Calculated properties

[PBEsol] orthorhombic Si₈CGe₇ (space group Amm2), As incorporated on the Ge sublattice (AsGe) (site 2 of 4), doped with 7.14% arsenic: DOS within ~0.4 eV of EF = 0.083 states/eV per atom
[r2SCAN] Mo (space group Im-3m): DOS within ~0.4 eV of EF = 0.598 states/eV per atom
[r2SCAN] HfTiN (space group Cmmm): DOS within ~0.4 eV of EF = 0.443 states/eV per atom
[LDA] cubic vanadium(III) nitride (VN) (space group Fm3̄m): DOS within ~0.4 eV of EF = 0.773 states/eV per atom
[r2SCAN] YbBiSb (space group Amm2), Pb substituting for Sb (next to 4 Bi, 2 Sb and 6 Yb), 1 in 12: DOS within ~0.4 eV of EF = 1.216 states/eV per atom
[r2SCAN] orthorhombic titanium monosilicide (TiSi) (space group Cmmm), W incorporated on the Ti sublattice (WTi), 1 of 16 replaced: DOS within ~0.4 eV of EF = 0.568 states/eV per atom
[PBEsol] Ru4GeB (space group P4mm): DOS within ~0.4 eV of EF = 0.802 states/eV per atom
[PBE+D3(BJ)] TiMoSe4 (space group P-6m2): DOS within ~0.4 eV of EF = 0.283 states/eV per atom
[LAK] TaNbC2 (space group P-6): DOS within ~0.4 eV of EF = 0.456 states/eV per atom
[r2SCAN] Si3CGe2 (space group Cm), P substituting for C (site 1 of 2), 1 in 6: DOS within ~0.4 eV of EF = 0.101 states/eV per atom
[PBE] rhombohedral Zr₃CN (space group R3c): DOS within ~0.4 eV of EF = 0.618 states/eV per atom
[RPBE] α-molybdenum diboride: DOS within ~0.4 eV of EF = 0.481 states/eV per atom
[LDA (VWN)] hexagonal MoRu₄ (space group P6̄m2), Co incorporated on the Ru sublattice (CoRu) (site 3 of 5), doped with 12.5% cobalt: DOS within ~0.4 eV of EF = 0.993 states/eV per atom, spin polarisation in the vicinity of the Fermi level = -1.64 %, largest local spin magnetic moment μ_spin = 1.087 Bohr magnetons
[LDA] TaWS4 (space group P-6m2), neutral W vacancy, 24-atom cell: DOS within ~0.4 eV of EF = 0.654 states/eV per atom
[optB86b-vdW] monoclinic Na₂Au₂PbGe (space group Cm): DOS within ~0.4 eV of EF = 0.288 states/eV per atom
[PBE] trigonal MoSi₂C₃ (space group P3m1): DOS within ~0.4 eV of EF = 0.371 states/eV per atom
[rev-vdW-DF2] hexagonal TaWS₂Se₂ (space group P6̄m2), Bi incorporated on the Se sublattice (BiSe), 1 of 8 replaced (remark: doubtful): DOS within ~0.4 eV of EF = 0.474 states/eV per atom
[r2SCAN+rVV10] TaNbSSe3 (space group P3m1) (remark: doubtful): DOS within ~0.4 eV of EF = 0.642 states/eV per atom
[PBE] monoclinic TiPdSi₂ (space group P2₁/m): DOS within ~0.4 eV of EF = 0.431 states/eV per atom
[r2SCAN] C15 ZrV₂ (space group Fd3̄m), Ta incorporated on the Zr sublattice (Ta_Zr), 1 of 8 replaced: DOS within ~0.4 eV of EF = 1.796 states/eV per atom
[TPSS] cubic GaNi₂Al (space group Fm3̄m): DOS within ~0.4 eV of EF = 0.460 states/eV per atom
[r2SCAN] monoclinic Si₅C₃SnGe (space group Cm): DOS within ~0.4 eV of EF = 0.183 states/eV per atom
[PBE] Cu3Au-type Ni₃Pt, neutral missing Ni atom (VNi), 32-atom simulation cell: DOS within ~0.4 eV of EF = 1.517 states/eV per atom, spin polarisation in the vicinity of the Fermi level = -54.72 %, net spin magnetisation per cell = 19.02 Bohr magnetons, largest local spin magnetic moment μ_spin = 0.845 Bohr magnetons
[PBEsol] trigonal TaNbC (space group P3m1), neutral missing Ta atom (VTa), 27-atom simulation cell: DOS within ~0.4 eV of EF = 0.469 states/eV per atom